Calculated properties

Crystal & Case & Method & Remark & Result \\
\hline
the reaction CH3CH2C* → CH3CHC* + H* on N-terminated ε-TaN(10-11) & - & rev-vdW-DF2 & this method missed its lab check; the barrier may be too low, as DFT didn't follow the whole path & activation barrier relative to the adsorbed reactant 0.54 eV \\
dissociation of adsorbed SiH$_3$N(CH$_3$)$_2$ into SiH$_2$N(CH$_3$)$_2$* and H* on Si-terminated C54 TiSi$_2$(111) & - & optB88-vdW//rev-vdW-DF2 & the same calculation in rev-vdW-DF2 missed its lab check & activation barrier relative to the adsorbed reactant 0.03 eV; transition-state level on the energy profile, with the gas-phase reactant as zero -0.92 eV \\
*SiHCH₃ → *SiCH₃ + *H on NiSi₂(111) (Si-terminated) & - & RPBE//rev-vdW-DF2 & - & activation barrier relative to the adsorbed reactant 0.37 eV \\
decomposition of surface-bound CoCl$_2$ to surface-bound CoCl and chlorine adatom on Co(0001) & - & optB88-vdW//rev-vdW-DF2 & the same calculation in rev-vdW-DF2 missed its lab check; it probably has a faster way to split & activation barrier relative to the adsorbed reactant 0.25 eV; transition-state level on the energy profile, with the gas-phase reactant as zero -3.06 eV \\
surface step SiH$_3$OC(CH$_3$)(CHC(CH$_3$)(O))* → SiH$_2$OC(CH$_3$)(CHC(CH$_3$)(O))* + H* on the Cu(111) surface & - & optB88-vdW//rev-vdW-DF2 & the same calculation in rev-vdW-DF2 missed its lab check; a lower, chelated state may have been missed; it probably has a faster way to split & activation barrier relative to the adsorbed reactant 0.03 eV \\
decomposition of surface-bound CH$_3$CCH to surface-bound CH$_2$CCH and hydrogen adatom on Rh(211) & - & rev-vdW-DF2 & this method missed its lab check & activation barrier relative to the adsorbed reactant 0.57 eV; transition-state level on the energy profile, with the gas-phase reactant as zero -2.53 eV \\
*CH$_3$C(CH$_2$)CH$_2$ → *CH$_3$C(CH)CH$_2$ + *H on Mo$_3$Si(110) (Si-terminated) & - & r2SCAN+rVV10//rev-vdW-DF2 & the same calculation in rev-vdW-DF2 missed its lab check & activation barrier relative to the adsorbed reactant 0.91 eV \\
the reaction Ti(NH2)Cl2* → Ti(NH)Cl2* + H* on N/Ti-terminated TiN(100) & - & rev-vdW-DF2 & this method missed its lab check & activation barrier relative to the adsorbed reactant 0.96 eV \\
hydrogen loss from adsorbed SiHOH (SiHOH* → SiOH* + H*) on the Mo/Si-terminated (110) slab of tetragonal MoSi$_2$ & - & optB88-vdW//rev-vdW-DF2 & the same calculation in rev-vdW-DF2 missed its lab check & activation barrier relative to the adsorbed reactant 0.62 eV \\
the reaction BH2OC(CH3)(CHC(CH3)(O))* → acac* + BH2* on Mo(321) & acac: acetylacetonate & RPBE//rev-vdW-DF2 & - & activation barrier relative to the adsorbed reactant 0.50 eV; transition-state level on the energy profile, with the gas-phase reactant as zero -1.34 eV \\
elementary step CH$_3$CH* + * → CH$_3$* + CH* on Al-terminated Al$_3$Ta(110) & - & optB88-vdW//rev-vdW-DF2 & the same calculation in rev-vdW-DF2 missed its lab check & activation barrier relative to the adsorbed reactant 1.45 eV \\
the reaction HCOOH* → HCO* + OH* on Ru(0001) & - & rev-vdW-DF2 & this method missed its lab check & activation barrier relative to the adsorbed reactant 0.26 eV; transition-state level on the energy profile, with the gas-phase reactant as zero -0.58 eV \\
decomposition of surface-bound WOF to surface-bound WF and oxygen adatom on W(110) & - & RPBE//rev-vdW-DF2 & - & activation barrier relative to the adsorbed reactant 0.94 eV \\
the reaction CH3C(C)O* → CH3CO* + C* on Ir(111) & - & r2SCAN+rVV10//rev-vdW-DF2 & the same calculation in rev-vdW-DF2 missed its lab check & activation barrier relative to the adsorbed reactant 0.52 eV \\
the reaction MoO2(NH)* → MoO(NH)* + O* on Mo/N-terminated β-Mo2N(001) & - & optB88-vdW//rev-vdW-DF2 & the same calculation in rev-vdW-DF2 missed its lab check; the saddle has no imaginary mode on a rigid slab & activation barrier relative to the adsorbed reactant 0.91 eV \\
the reaction Al(N(CH3)2)3Cl* → Al(N(CH3)2)2Cl* + N(CH3)2* on Al/Ni-terminated NiAl(110) & - & r2SCAN+rVV10//rev-vdW-DF2 & the same calculation in rev-vdW-DF2 missed its lab check & activation barrier relative to the adsorbed reactant 0.16 eV \\